DFT results

| compound | space group | system | method | remark | result | lab value |
|---|---|---|---|---|---|---|
| In4GaAs2Sb3 | I-4m2 | neutral Ga-on-In antisite (next to 4 Sb), 30-atom cell | TPSSh | - | computed gap between filled and empty levels 0.089 eV | - |
| IrP2 | P21/c | (010) surface, 14.5 Å film | r²SCAN | - | electron affinity 5.09 eV | - |
| ordered PbS0.5Se0.5 | Fmmm, no. 69 | - | LDA+SOC | doubtful: it includes the strain energy of another functional's geometry | formation energy -0.50 eV per atom | - |
| ordered KTe0.5S1.5 | P21/c, no. 14 | niobium at the tellurium position, 1 in 4 | GAM | - | largest spin moment on one atom 0.267 μB | - |
| Mg2CdZnS4 | P3m1, no. 156 | neutral interstitial magnesium, 48-atom cell, from the pure elements | HSE06 | doubtful: it includes the strain energy of another functional's geometry | formation energy 1.54 eV | - |
| CuAlTe2 | Pm | sheet, 2 layers | r2SCAN+D3(BJ) | - | cleavage energy 0.34 J/m² | - |
| stannite Cu2ZnSiTe4 | - | molybdenum at the silicon position, 1 in 5 | DD-RSH-CAM | - | computed widest gap near the Fermi level 1.337 eV; computed gap between filled and empty levels 1.337 eV; net spin moment of the cell 2 μB; largest spin moment on one atom 1.888 μB | undoped Cu2ZnSiTe4 (tetragonal, I-42m): band gap = 1.47 eV |
| V2Se3 | Cm | - | r²SCAN | - | lattice constant a 6.118 Å; lattice constant b 10.52 Å; lattice constant c 6.312 Å | - |
| Rb2PdCl3I | Amm2 | (110) surface, 10.3 Å film | r2SCAN+rVV10 | - | surface energy 0.27 J/m² | - |
| CaZr4Zn5 | P4/mmm, no. 123 | (101) surface, 9.9 Å film | AM05 | - | work function 2.92 eV | - |
| HfMoO4 | Cmmm, no. 65 | (100) surface, 6.7 Å film | r²SCAN | - | magnetic moment 0.33 μB per atom | - |
| TaMo | C2/m, no. 12 | (100) surface, 4.0 Å film | r2SCAN+SOC | doubtful: it includes the strain energy of another functional's geometry | surface energy 3.12 J/m² | - |
| RuO2 | P42/mnm | C substituting for O, 1 in 16 | HSE06 | - | density of states within about 0.4 eV of the Fermi level 0.229 states/eV per atom | - |
| NbVO5 | P21/m, no. 11 | (010) surface, 9.2 Å film | r²SCAN | - | ionization energy 6.85 eV | - |
| Cu3AgCd2Sn2Se8 | C2, no. 5 | - | WC | doubtful: it includes the strain energy of another functional's geometry | formation energy -0.26 eV per atom | - |
| Sc2FeCo3 | R-3m | - | HSE06 | - | density of states within about 0.4 eV of the Fermi level 0.409 states/eV per atom; spin polarisation near the Fermi level -33.49 %; largest spin moment on one atom 2.915 μB | - |